First-principles data

Cd₂BF₄As [No. 19] | r²SCAN+rVV10 with independent particles and HSE06's gap | IPA optical dielectric constant 4.05 | constringence 8.4 | theoretical maximum solar cell efficiency for a film 500 nm thick 3.2 % | optical absorption coefficient α at 589 nm 0.00 per μm
AlGaCa [No. 62] | DFT-r2SCAN | solar absorptance of a flat surface 43 % | −ε′/ε″ (350 nm) 0.74 | reflectivity at 350 nm 66 % | visible light transmittance of a film 10 nm thick 14 % | ΔR between polarizations at 350 nm 4 points | principal plasma energy ratio ħω_p,mid/ħω_p,max 0.94